First-principles data

Compound  Symmetry  Method  Remark  Bulk over shear modulus  Longitudinal sound speed [km/s]  Transverse sound speed [km/s]  Mean sound speed [km/s]  Debye temperature [K]  Minimum lattice thermal conductivity [W/(m K)]
thulium copper silicide (TmCu2Si2)  I4/mmm  r2SCAN  metallic, and in good metals electrons carry most of the heat  1.61  5.54  3.23  3.58  430  1.1
calcium boride (CaB12)  Fm-3m  r2SCAN  metallic, and in good metals electrons carry most of the heat  1.04  13.3  8.61  9.44  1398  4.2
palladium indium antimonide (PdInSb)  P4_2/mmc  r2SCAN  metallic, and in good metals electrons carry most of the heat  3.80  3.79  1.67  1.89  198  0.49
Mg2FeSbO6  P21/m  r²SCAN+U  -  1.98  7.60  4.18  4.65  636  1.9
Pd8SiSb2  C2/m  r2SCAN  metallic, and in good metals electrons carry most of the heat  5.82  4.23  1.58  1.80  212  0.64
Ca2Ag6Ga intermetallic  R-3m  r2SCAN  metallic, and in good metals electrons carry most of the heat  3.34  3.71  1.72  1.93  210  0.53
KSeO2F  P2_1/m  r2SCAN  -  1.87  3.41  1.91  2.12  239  0.58
Ca9Mn2N8  Cm  r2SCAN  -  1.64  6.10  3.54  3.93  455  1.1